{"formula": "LaCuZnP2", "sg": "P2/m", "xc": "r²SCAN", "net moment [μB per atom]": 0.0}
{"formula": "LaNiSbO6", "sg": "P312", "xc": "r²SCAN", "net moment [μB per atom]": 0.0}
{"formula": "YCu3S3", "sg": "R-3", "xc": "r²SCAN", "net moment [μB per atom]": 0.0}
{"formula": "PbNb2O6", "sg": "C2/c", "xc": "r²SCAN", "net moment [μB per atom]": 0.0}
{"formula": "InAl3As4", "sg": "I-42m", "xc": "HSE", "net moment [μB per atom]": 0.0}
{"formula": "Cs2CaO2", "sg": "Pna2_1", "xc": "r²SCAN", "net moment [μB per atom]": 0.0}
{"formula": "K2Na2Sn2Sb2IBr", "sg": "R3m", "xc": "HSE06+D3", "net moment [μB per atom]": 0.0}
{"formula": "KCdBr3", "sg": "R-3", "xc": "r2SCAN+rVV10", "net moment [μB per atom]": 0.0}
{"formula": "ScB4", "sg": "P4/mbm", "xc": "r²SCAN", "net moment [μB per atom]": 0.0}
{"formula": "BePd2S3", "sg": "P-4m2", "xc": "r²SCAN", "net moment [μB per atom]": 0.0}
{"formula": "AlTa7N8", "sg": "Fm-3m", "xc": "r²SCAN", "net moment [μB per atom]": 0.0}
{"formula": "In4S5", "sg": "C2/m", "xc": "r2SCAN+rVV10", "net moment [μB per atom]": 0.0}
{"formula": "PbAs2Te4", "sg": "Pnma", "xc": "r2SCAN+rVV10", "net moment [μB per atom]": 0.0}
{"formula": "TiSn7O16", "sg": "Immm", "xc": "r2SCANh", "net moment [μB per atom]": 0.0}
{"formula": "TaZn3", "sg": "Pm-3m", "xc": "revTPSS", "net moment [μB per atom]": 0.0}
{"formula": "Sn3S4", "sg": "C2/m", "xc": "r2SCAN+rVV10", "net moment [μB per atom]": 0.0}
{"formula": "Rh2SiAs2Te", "sg": "P2_1", "xc": "HSEsol", "net moment [μB per atom]": 0.0}
{"formula": "Cs2S2O5", "sg": "P2_1/m", "xc": "r2SCAN+rVV10", "net moment [μB per atom]": 0.0}
{"formula": "NaTl2BiF6", "sg": "C2/c", "xc": "r²SCAN", "net moment [μB per atom]": 0.0}
{"formula": "TbGaF4", "sg": "Cm", "xc": "r²SCAN", "remark": "4f moments left out", "net moment [μB per atom]": 0.0}
{"formula": "Li4Cu2Te2Se", "sg": "P-3m1", "xc": "r2SCAN+D4", "net moment [μB per atom]": 0.0}
{"formula": "HfWC2", "sg": "R-3m", "xc": "r²SCAN", "net moment [μB per atom]": 0.0}
{"formula": "anti-bixbyite magnesium phosphide", "xc": "r²SCAN", "net moment [μB per atom]": 0.0}
{"formula": "KPbLaSn2Te5", "sg": "R3m", "xc": "HSE06+D3", "net moment [μB per atom]": 0.0}
{"formula": "Sc2IrO6", "sg": "P4_2/mnm", "xc": "r²SCAN", "net moment [μB per atom]": 0.0}
{"formula": "Cu2Pd3O5", "sg": "Cccm", "xc": "r2SCAN+U", "net moment [μB per atom]": 0.0}
{"formula": "TaPdPt2", "sg": "P2_1/m", "xc": "r²SCAN", "net moment [μB per atom]": 0.0}
{"formula": "CaPr2Y2Zn3", "sg": "P4/mmm", "xc": "r²SCAN", "remark": "4f moments left out; the magnetic order is undecided", "net moment [μB per atom]": 0.1}
{"formula": "PdPtSe2", "sg": "Pmmm", "xc": "r²SCAN", "net moment [μB per atom]": 0.0}
{"formula": "Cs4CdZnSn2", "sg": "P4_2/m", "xc": "r2SCAN+rVV10", "net moment [μB per atom]": 0.0}
{"formula": "silicon dicarbide", "sg": "Pbam", "xc": "r2SCAN+rVV10", "net moment [μB per atom]": 0.0}
{"formula": "Rh2TeO6", "sg": "P4_2/mnm", "xc": "r²SCAN", "net moment [μB per atom]": 0.0}